{"formula": "La2Sb3Sr2", "sg": "I213", "xc": "PBEsol, quasi-harmonic to first order", "average linear thermal expansion coefficient at 300 K (PBEsol) [×10⁻⁶ K⁻¹]": 13.4, "average linear thermal expansion coefficient from 300 to 1000 K calculated with PBEsol [×10⁻⁶ K⁻¹]": 13.8, "PBEsol Grüneisen parameter γ at 300 K": 1.48, "PBEsol temperature derivative of pressure at constant volume at 300 K [MPa/K]": 1.87}
{"formula": "Ru3Sn7", "sg": "Im-3m", "xc": "PBEsol, quasi-harmonic to first order", "average linear thermal expansion coefficient at 300 K (PBEsol) [×10⁻⁶ K⁻¹]": 9.7, "average linear thermal expansion coefficient from 300 to 1000 K calculated with PBEsol [×10⁻⁶ K⁻¹]": 10.0, "PBEsol Grüneisen parameter γ at 300 K": 1.79, "PBEsol temperature derivative of pressure at constant volume at 300 K [MPa/K]": 3.52}